Simulation summary

Formula	System	Method	Remark	Result
α-Al2O3(0001) slab with a fluorinated surface holding 15.3 F per nm²	ligand transfer F* + SiFCl3 → Cl* + SiF2Cl2, which hands Cl to a top Al atom (originally bonded to 3 O and 3 F), periodic surface cell, 1.37 nm² in area	rev-vdW-DF2//r²SCAN+rVV10	not checked against measurements; a surface atom is also pulled from its site; the product has a lower form	reaction energy at infinite separation of both reactants and products 2.42 eV; desorption energy of the volatile product 0.65 eV
single Ag adatom at a type-A step edge (square microfacet) of Pt(111)	-	transition-state theory on PBEsol	the same calculation in r2SCAN+rVV10 missed its lab check on barriers	k_edge per path for hopping along the step foot (T = 25 °C) 370000 s⁻¹; k_edge per path for hopping along the step foot (T = 100 °C) 9.3e+06 s⁻¹; k_edge per path for hopping along the step foot (T = 250 °C) 3.7e+08 s⁻¹; k_edge per path for hopping along the step foot (T = 400 °C) 2.8e+09 s⁻¹
amorphous oxide with a metal composition of In:Ga:Zn = 2:3:1	O atom (bonded to 1 In and 2 Ga; 2.68 Å from the defect) at an O vacancy with one H 3.0 Å away (charge -1; as H on metal; the missing O was bonded to 2 Ga and 1 Zn; the metals nearest to the vacant site are Zn at 1.8 Å, In at 2.0 Å, In at 2.5 Å, Ga at 3.3 Å and Ga at 3.5 Å)	LAK on r²SCAN geometries	such values missed their lab check; a learned potential made the glass; metals trap two of the electrons, and in HSE06 such forms are almost never as stable as charge +1; includes a lasting rearrangement of the glass	oxygen-17 quadrupolar coupling C_Q 4.83 MHz
gas-phase reaction [LiMe]2 → 2 LiMe	-	a collision-limit estimate on ωB97M-V//PBE0-D3(BJ)	not checked against measurements	log10 k_∞ (s⁻¹), upper bound, 200 °C -4.0; log10 k_∞ (s⁻¹), upper bound, 300 °C -0.6; log10 k_∞ (s⁻¹), upper bound, 400 °C 1.8
COOH adsorbate on Ru(10-15) precovered with acetylacetonate (acac) at an areal density of 1.8 nm⁻²	1.69 nm² cell, acac: acetylacetonate	optB88-vdW//rev-vdW-DF2	the same calculation in rev-vdW-DF2 missed its lab check on clean surfaces	formation energy E_f with respect to gaseous H2O, CH4 and H2 0.36 eV
amorphous oxide with a metal composition of In:Ga:Zn = 1:3:6	O atom (bonded to 1 In, 1 Ga and 2 Zn; 3.13 Å from the defect) at an O vacancy holding two H (charge 0; as two H on metals; the missing O was bonded to 1 Ga and 3 Zn; nearest metals Ga at 1.6 Å, Zn at 2.1 Å, Zn at 2.2 Å, Zn at 2.7 Å and Zn at 3.4 Å)	r²SCAN	not checked against measurements; a learned potential made the glass; with the core hole its sign may differ	initial-state O 1s core-level binding energy shift relative to the O average in the defect-free film -0.24 eV; change in the atom's initial-state O 1s binding energy on introducing the defect -0.23 eV
monoclinic HfO2	lanthanum-yttrium pair (La(Hf)–Y(Hf)), charge -1, spin 1/2, about C1 symmetry, nucleus: Hf with 7 O at 2.01 to 2.33 Å, 2.06 Å from the atom with the most spin	r²SCAN on HSE06 geometries	this charge is never the stable one	net unpaired spin inside the atomic Voronoi polyhedron -0.013 electrons
single Ge adatom on the adsorbate-free Ti-terminated TiN(111) face	-	rev-vdW-DF2	-	minimum adatom–Ti distance in the ground-state adsorption geometry 2.58 Å; perpendicular height over the clean surface's highest atom, in the most favorable site 1.95 Å; Bader charge at the preferred adsorption site -0.94 e; abs(m_s) of the adatom from Hirshfeld partitioning, lowest-energy adsorption site 0.02 μ_B
beta-ZrF4 (100)	ligand transfer F* + CH3COOH → CH3COO* + HF, which hands CH3COO to a top Zr atom (originally bonded to 6 F), periodic surface cell, 1.54 nm² in area	r²SCAN+rVV10	-	difference in zero-point energy between the transition state and the adsorbed state (TS minus adsorbed) -0.08 eV; zero-point energy correction to the transition-state energy, relative to the separated reactants 0.00 eV; zero-point energy correction to the pre-reaction adsorption energy 0.08 eV
Ir(111)-(2×2)-O (θ = 1/4, fcc sites)	Mo atom (bonded to O and 4 Cl, and to O of the surface) of intact adsorbed MoOCl4, adsorbate coverage of 0.98 per nm²	RPBE ΔSCF on r²SCAN+rVV10 geometries	its lab check passed, but had no case like this; its calibration, in a metal, may not carry over; at best metastable, as a reacted form is lower; less sure for a transition metal in a compound	Mo 3d5/2 core-level binding energy (CLBE, Fermi-level reference, aligned to one measured peak) 229.67 eV
bare monoclinic ZrO2(-111)	surface Zr atom (bonded to 6 O and H; 1.3 Å below the adsorbate-free surface's top heavy atom) beside intact adsorbed trisilylamine, coverage 0.75 per nm²	HSE06 ΔSCF on r²SCAN+rVV10 geometries	its lab check passed, but had no case like this; its calibration, in a metal, may not carry over; at best metastable, as a reacted form is lower; less sure for a transition metal in a compound	Zr 3d5/2 core-level binding energy (CLBE, from the surface's pre-adsorption vacuum level, aligned to one measured peak) 186.72 eV
In-Ga-O in the amorphous phase (In:Ga at. ratio 3:1)	O atom (bonded to 3 In; 3.87 Å from the defect) at an O vacancy (charge +2; the missing O was bonded to 3 In and 1 Ga; nearest metals In at 2.0 Å, In at 2.0 Å, Ga at 2.2 Å, In at 2.6 Å and Ga at 3.7 Å)	LAK on r²SCAN geometries	such values missed their lab check; a learned potential made the glass	oxygen-17 quadrupolar coupling C_Q 4.40 MHz